First-principles data

Calculations on Nb$_2$Fe$_3$Ir in P6$_3$/mmc, hexagonal with r²SCAN yield an iridium electric field gradient (V$_{zz}$) of 2.56 ×10²¹ V/m², an asymmetry parameter η of the Ir EFG tensor of 0.00, an Ir quadrupolar coupling constant C$_Q$ (absolute value) of 50.5 MHz and a highest nuclear quadrupole resonance frequency of iridium of 25.2 MHz.
Calculations on MgTiAu$_2$ in Pmmm, orthorhombic with r²SCAN yield an asymmetry parameter η of the Mg EFG tensor of 0.27.
Calculations on CB electrons in CaS$_3$O$_{10}$ in P2$_1$/c, monoclinic with r²SCAN+SOC yield a thermopower S with 1e+21 carriers/cm³ at 300 K of -5 μV K⁻¹.
With r²SCAN, we obtain for SrIrPdSi$_2$ in I-4m2, tetragonal an Ir quadrupolar coupling constant C$_Q$ (absolute value) of 231 MHz and a highest nuclear quadrupole resonance frequency of iridium of 115 MHz.
With r²SCAN, we obtain for SrIr$_4$Zn$_8$ in I4/mmm, tetragonal an iridium electric field gradient (V$_{zz}$) of -32.3 ×10²¹ V/m² and an asymmetry parameter η of the Ir EFG tensor of 0.21.
Calculations on LiRuTeO$_6$ in P4$_2$nm, tetragonal with r²SCAN+SOC yield a MCA constant of -0.96 MJ/m³ and a magnetic anisotropy ΔE of -0.57 meV per magnetic atom.
With r²SCAN shifted to the HSE06 gap, we obtain for YAg$_2$F$_6$ in C2/m, monoclinic a direct absorption coefficient at 589 nm of 2.7 per μm.
Calculations on Au2Zn2In in P4/mbm with r²SCAN yield a gold electric field gradient (V$_{zz}$) of -14.8 ×10²¹ V/m², an asymmetry parameter η of the Au EFG tensor of 0.98, an Au quadrupolar coupling constant C$_Q$ (absolute value) of 196 MHz and a highest nuclear quadrupole resonance frequency of gold of 112 MHz.
Calculations on LaAuSb in P63/mmc with r²SCAN+rVV10 yield a gold electric field gradient (V$_{zz}$) of -6.56 ×10²¹ V/m², an asymmetry parameter η of the Au EFG tensor of 0.00, an Au quadrupolar coupling constant C$_Q$ (absolute value) of 86.8 MHz and a highest nuclear quadrupole resonance frequency of gold of 43.4 MHz.
Calculations on BTe in R-3m, rhombohedral with HSE06+SOC yield a thermoelectric power of the undoped crystal at 900 K of -59 μV K⁻¹.
Calculations on Sc3Zr3FeBi2 in P-62m with r²SCAN yield an elastic tensor component C$_{33}$ of 101 GPa.
With HSE06+SOC, we obtain for AgIn$_3$As$_2$S$_2$ in P-4m2, tetragonal an intrinsic Seebeck coefficient along the a axis at 600 K of -426 μV K⁻¹, an intrinsic Seebeck coefficient along the a axis at 900 K of -279 μV K⁻¹, a S$_c$ (undoped, 600 K) of -490 μV K⁻¹ and a S$_c$ (undoped, 900 K) of -340 μV K⁻¹.
With r²SCAN+rVV10, we obtain for silver gallium ditelluride in R3m, rhombohedral a root-mean-square displacement of Ag along one axis at 298 K of 0.212 angstrom, a root-mean-square displacement of Ga along one axis at 298 K of 0.137 angstrom and a root-mean-square displacement of Te along one axis at 298 K of 0.154 angstrom.
With r²SCAN, we obtain for Ba8PdSn2 in C2/m a palladium electric field gradient (V$_{zz}$) of 2.81 ×10²¹ V/m², an asymmetry parameter η of the Pd EFG tensor of 0.62, a Pd quadrupolar coupling constant C$_Q$ (absolute value) of 44.8 MHz, a highest nuclear quadrupole resonance frequency of palladium of 12.6 MHz, a tin electric field gradient (V$_{zz}$) of 6.11 ×10²¹ V/m² and an asymmetry parameter η of the Sn EFG tensor of 0.80.
With r²SCAN with HSE06 band edges, we obtain for La$_\text{Ca}$ in Ca$_2$PdO$_4$ in Pbam, orthorhombic (μ$_i$ fixed by the host's decomposition phases) (remark: further charges may be stable) a defect formation energy ΔH$_D$,q (q = +1, E$_F$ = E$_V$) of -0.65 eV.
With r²SCAN, we obtain for Cr$_2$RhIr in Pmmm, orthorhombic an energy above the ground-state hull of 11 meV/atom.